1. NbSeS (P6₃mc): DFT-LDA density ρ 5.96 g cm⁻³, density of states at the Fermi level 0.90 per eV per atom
2. KCuSe (P6₃/mmc): r²SCAN+rVV10 density ρ 4.27 g cm⁻³, decomposition energy (negative if stable) 11 meV atom⁻¹, cohesive energy E_c 3.39 eV atom⁻¹
3. CaOsB (P4/nmm): DFT (r2SCAN) density ρ 6.15 g cm⁻³, decomposition energy (negative if stable) 30 meV atom⁻¹, cohesive energy E_c 5.73 eV atom⁻¹, density of states at the Fermi level 0.66 per eV per atom
4. MgAl₂B₆ (P6/mmm): DFT (r2SCAN) density ρ 3.04 g cm⁻³, decomposition energy (negative if stable) 7 meV atom⁻¹, cohesive energy E_c 5.25 eV atom⁻¹, density of states at the Fermi level 0.09 per eV per atom
5. Cs₂SnH₂Br₄ (C2/m): DFT (r2SCAN) density ρ 3.79 g cm⁻³, decomposition energy (negative if stable) 102 meV atom⁻¹, cohesive energy E_c 2.73 eV atom⁻¹
6. CsGaO₂ (Ima2): DFT (r2SCAN) density ρ 5.43 g cm⁻³, decomposition energy (negative if stable) -121 meV atom⁻¹
7. niobium(II) oxide (NbO) (Fm3̄m): DFT (r2SCAN) density ρ 7.98 g cm⁻³, cohesive energy E_c 6.05 eV atom⁻¹, density of states at the Fermi level 0.444 per eV per atom; vs measured: NbO (Pm-3m): density 7.3 g/cm³ (X-ray), cohesive energy 7.3 eV per atom (heat of atomization of crystalline solid)
8. GaAlF₄ (P2₁/m): r²SCAN+D4 density ρ 3.58 g cm⁻³, decomposition energy (negative if stable) 116 meV atom⁻¹